With the study of a molecule's splitting in DFT (r2SCAN, on a path from the gas that only a learned potential relaxed), we obtain for Ga$_{4}$Mg$_{4}$Nd$_{3}$ (100) (#71) (remark: on (100)) a dissociative adsorption barrier of gas-phase H$_{2}$ (r2SCAN) of 0 eV. With r2SCAN+U, scaled to measurement, we obtain for beta-NaFeO2-type MgSiN$_{2}$ (remark: relaxed in a mixed state, so perhaps too high) a r²SCAN+U emission energy E$_{em}$ of Mn²⁺ of 2.20 eV. With r2SCAN, we obtain for SnK$_{2}$Se$_{3}$ (101) (#2) a surface energy per unit area of 0.14 J/m². Calculations on the (111) surface of Ba3SnN (P4/mmm) with r2SCAN yield a surface energy per unit area of 0.23 J/m². With r2SCAN, we obtain for PbIr$_{2}$Tb$_{2}$ (#15) an E$_{f}$ of -0.77 eV per atom. With r2SCAN+rVV10, we obtain for Ag4AlF7 (C2/m) a ρ of 6.24 g/cc, an energy relative to the most stable decomposition products of 49 meV atom⁻¹ and an atomization energy per atom of 3.94 eV per atom. With r2SCAN+rVV10, we obtain for OsBi$_{8}$Sb$_{3}$S$_{16}$Br$_{4}$ (#12) a volume of 23.9 Å³/atom. Calculations on L21 SnZrCo$_{2}$ with r2SCAN yield a magnetic moment of 0.50 Bohr magnetons per atom. As measured, SnZrCo2 (Fm-3m) has a saturation moment per atom of 0.378 μB (at 4.2 or 5 K). Calculations on Pt$_{8}$Hf (211) (#139) with r2SCAN yield a surface energy per unit area of 2.11 J/m². With r2SCAN+rVV10, we obtain for AgAlGeSe4 (I-4) a ρ of 5.00 g/cc, an energy relative to the most stable decomposition products of -10 meV atom⁻¹ and an atomization energy per atom of 3.65 eV per atom. With r2SCAN, we obtain for Al$_{3}$Mn (#139) a maximum local moment m$_{max}$ of 2.96 μB, a magnetic polarization J of 0.00 T, a magnitude of the spin polarization at the Fermi level of 0.00 % and an energy advantage of parallel spin alignment over the best alternative arrangement of -47 meV per magnetic atom. With r2SCAN, we obtain for MnCo2Ga4 (P4/mmm) an average energy of a set of vacancies of 0.49 eV. With r2SCAN, we obtain for La2Pd2Ge (C2/c) a ρ of 8.27 g/cc, an energy relative to the most stable decomposition products of 41 meV atom⁻¹, an atomization energy per atom of 4.90 eV per atom and a Fermi-level density of states of 0.24 per eV per atom. With HSE06, we obtain for InAgGeSe$_{4}$ (#82) a computed E$_{gap}$ of 1.88 eV. Experimentally, InAgGeSe4 (tetragonal) has a band gap of 1.58 eV. Calculations on Ti4C3O (R-3m) with r2SCAN yield a ρ of 5.00 g/cc, an energy relative to the most stable decomposition products of 31 meV atom⁻¹, an atomization energy per atom of 7.02 eV per atom and a Fermi-level density of states of 0.35 per eV per atom. With B3LYP, we obtain for ZrCu$_{8}$Si$_{3}$S$_{12}$ (#1) a volume of 19.5 Å³/atom.